DFT results

crystal  space group  system  theory  remark  emission width at 300 K (hole capture at charge 0) [eV]
triclinic K$_5$Mo$_4$Na$_3$O$_{16}$  P1, triclinic  Na interstitial  r²SCAN with HSE06 band edges  further charges may be stable  0.75